Within r2SCAN meta-GGA, Cr3HfCN3 in P4/mmm is found to have a D(E) averaged from about 0.2 eV below to about 0.2 eV above E_F of 0.201 states/eV per atom, a spin polarization P close to the Fermi level of 40.32 % and a largest atomic spin magnetic moment of 2.678 Bohr magnetons.
Within r2SCAN meta-GGA, GaBN2 in P-4m2 is found to have a ρ_calc of 5.348 g/cm3, a mean NN distance of 1.708 Å, an a of 2.824 Å, a cell parameter along the c axis of 4.227 Å and a ⟨d⟩ from the N site to its 4 NNs of 1.772 Å.
CaNiO2 in P4/mmm (at 12 GPa) was studied in SCAN, where its D(E) averaged from about 0.2 eV below to about 0.2 eV above E_F equals 0.430 states/eV per atom, its average v_F equals 1.878 10⁵ m/s and its largest atomic spin magnetic moment equals 0.132 Bohr magnetons.
Within r2SCAN meta-GGA, RbTiBr3 in P63/mmc (remark: doubtful: it includes the strain energy of another functional's geometry) is found to have a formation energy from the elements of -1.71 eV/atom.
Cd7Al3 in C2/m was studied in PET-MAD-S 1.6 (machine-learned potential), where its mean atomic volume equals 20.1 Å3/atom.
Within AM05, Ti5Fe4Rh in P4/mmm is found to have a mean atomic volume of 12.7 Å3/atom.
Within r2SCAN-L, L12 PuAl3 (remark: not the ground state) is found to have a mean atomic volume of 19.4 Å3/atom.
K2CoTe2 in Ibam (alternating spin-up and spin-down (010) planes) was studied in DFT (PBEsol), where its ρ_calc equals 3.986 g/cm3 and its mean NN distance equals 2.908 Å.
LaNi4Co in Cmmm was studied in r2SCAN meta-GGA, where its net magnetization equals 0.52 μ_B/atom.
Sr2NaAuO4 in P4/mmm was studied in RPA@r2SCAN, where its formation energy from the elements equals -2.00 eV/atom.
Within r2SCAN meta-GGA, Cu2PbSeS2 in Cc (remark: without LO-TO splitting) is found to have an ω_max(Γ) of 288 cm-1.
Within r2SCAN+D3(BJ), VNb2WSe8 in Pmm2 (remark: doubtful) is found to have a net magnetization of 0.20 μ_B/atom.